First-principles data

compound; space group; system; functional; remark; result
InSc3Y2N6; #6; neutral nitrogen vacancy (V_N) (site 6 of 6), 36-atom cell, from the pure elements; r2SCAN meta-GGA; doubtful: it includes the strain energy of another functional's geometry; formation energy 3.39 eV
Mg2SeS; P4/mmm; -; DFT (PBE); -; mean electronic relative permittivity 5.935